Within DFT-r2SCAN, the (10-10) face of trigonal IrCo [P-3m1] (6.9 Å thick) is found to have a net magnetic moment μ of 1.10 Bohr magnetons per atom.

A neutral C_i center in hexagonal HfTa2Nb3N6 [P-6m2] (relative to the pure elements, supercell of 48 atoms) was studied in AM05 (remark: doubtful: it includes the strain energy of another functional's geometry), where its formation energy equals 4.88 eV.

Within DFT-r2SCAN, the (100) face of tetragonal TaRuCo2 [I4/mmm] (3.7 Å thick) (remark: doubtful) is found to have a workfunction of 4.16 eV.

Within DFT-r2SCAN, the (11-20) face of rhombohedral YNi2Cu [R-3m] (6.1 Å thick) is found to have a surface energy γ of 1.74 J/m^2.

A Zn_Ga center (site 1 of 3) in monoclinic Ga3Al3AsSb5 [Pm] (site fraction 1/6) was studied in DFT-r2SCAN, where its lattice constant a equals 7.479 angstrom, its b lattice parameter equals 4.243 angstrom, its lattice parameter c equals 10.56 angstrom, its mean dopant-site bond length (CN = 4) equals 2.601 angstrom and its atomic volume change ΔΩ/Ω_0 equals -0.414 %.

A two-dimensional structure of monoclinic vanadium pentoxide [C2/m] (2 ML) was studied in DFT (LDA), where its electron affinity (EA) equals 7.18 eV. Measurements on V2O5 (Pmmn) find an electron affinity of 6.46 eV.

Within DFT-r2SCAN, monoclinic Co5NiAl6 [P2/m] is found to have an average bond length from Co to its 8 closest atoms of 2.448 angstrom.

Within DFT-HSE06, the (110) face of tetragonal PdCuZnAl [P4mm] (8.6 Å thick) is found to have an electronic density of states near the Fermi level (within about 0.2 eV) of 0.259 states/eV per atom.

Within DFT-HSE06, WMoS2Te2 [Pmm2] is found to have a theoretical width of the largest electronic gap close to E_F of 1.093 eV and a theoretical E_LUMO − E_HOMO of 1.093 eV.

CsICl6 [R-3m] was studied in DFT-r2SCAN, where its hole effective mass m_h* harmonically averaged over directions equals 1.030 m₀ and its median photon energy of the optical transitions equals 4.667 eV.

Within DFT (LDA), the (010) face of monoclinic InGaS2 [C2/c] (11.9 Å thick) is found to have a VBM depth below vacuum of 5.84 eV.

tetragonal Zr2Co [I4/mcm] was studied in DFT-HSE06, where its theoretical band gap equals 0.00 eV. When it is measured, the band gap is 0 eV (a metal, no gap).

Within r2SCAN+SOC, a C_S center in rhombohedral Zr2PS2 [R-3m] (site fraction 1/14) is found to have an electronic density of states near the Fermi level (within about 0.4 eV) of 0.259 states/eV per atom.

Within DFT-PBEsol, Mg2CdHgSe4 [Cm] (remark: without LO-TO splitting) is found to have a highest phonon wavenumber at q = 0 (without LO–TO splitting) of 287 cm⁻¹.

The (001) surface of TaSn [P213] (13.5 Å film) was studied in DFT-r2SCAN, where its surface energy γ equals 1.42 J/m^2.

The (10-10) face of rhombohedral LaNiAl4Ge2 [R-3m] (5.9 Å thick) was studied in DFT (LDA), where its workfunction equals 4.11 eV.

Within SevenNet-l3i5 (machine-learned potential), a neutral N_i center in tetragonal Ta2Al [I41/amd] (Al-rich limit, 24-atom supercell) is found to have a formation energy of -2.53 eV.

The (11-20) face of hexagonal NiSn [P63/mmc] (13.7 Å thick) was studied in r2SCAN+rVV10, where its electronic density of states near the Fermi level (within about 0.2 eV) equals 0.530 states/eV per atom.

Within SevenNet-0 (machine-learned potential), tetragonal Pd5Ni2 [I4/mmm] is found to have a compression modulus of 178 GPa.

Within HSEsol, a neutral Vac_Zn center in tetragonal Sr3Pt4Zn4 [I-42m] (supercell of 33 atoms) is found to have an electronic density of states near the Fermi level (within about 0.4 eV) of 0.311 states/eV per atom.

The (110) face of orthorhombic yttrium orthoaluminate [Pmc21] (11.8 Å thick) was studied in r2SCAN+D3(BJ)-ATM, where its surface energy γ equals 1.76 J/m^2.

Within r2SCAN+rVV10, a neutral Fe_Si center in orthorhombic TiFeSi [Pnma] (supercell of 24 atoms) is found to have an electronic density of states near the Fermi level (within about 0.4 eV) of 0.620 states/eV per atom.

The (001) surface of Ag4Al3 [C2/m] (13.0 Å film) was studied in PET-OMat-S (machine-learned potential), where its surface energy γ equals 0.75 J/m^2.

Within DFT-r2SCAN, the (11-20) surface of KCrOsO6 [P312] (7.6 Å film) (remark: not the ground state) is found to have a net magnetic moment μ of 0.11 Bohr magnetons per atom.

The (0001) face of hexagonal MoRu2 [P63/mmc] (13.0 Å thick) was studied in DFT-r2SCAN, where its electronic density of states near the Fermi level (within about 0.2 eV) equals 0.952 states/eV per atom.

VReCoPt [P2/m] was studied in DFT-PBEsol (remark: doubtful: it relaxed to a cell whose proportions differ from the given one's by over 8%), where its Debye temperature from elastic wave velocities equals 458.3 K.

trigonal HfSnS2Te2 [P3m1] was studied in r2SCAN+D3(BJ), where its lattice constant a equals 3.824 angstrom and its lattice parameter c equals 25.51 angstrom.

Within DFT-r2SCAN, RhBiS [P213] is found to have a ΔH_f of -0.49 eV atom⁻¹.

An Au_Rh center (6-fold site) in cubic Yb4Rh7Sb6 [Im-3m] (site fraction 1/14) was studied in DFT-PBEsol, where its electronic density of states near the Fermi level (within about 0.4 eV) equals 4.027 states/eV per atom.

Within DFT-r2SCAN, the (110) face of tetragonal Fe3PtNi2 [P4/mmm] (3.6 Å thick) is found to have a workfunction of 4.72 eV.

A neutral Zn-on-Mg antisite (site 2 of 2) in Mg2Zn4S5Se [Cm] (36-atom cell) was studied in DFT-HSE06, where its theoretical width of the largest electronic gap close to E_F equals 3.179 eV and its theoretical E_LUMO − E_HOMO equals 3.179 eV.

The (11-20) face of rhombohedral Sc2BiS [R-3m] (3.8 Å thick) was studied in r2SCAN+SOC, where its surface energy γ equals 0.75 J/m^2.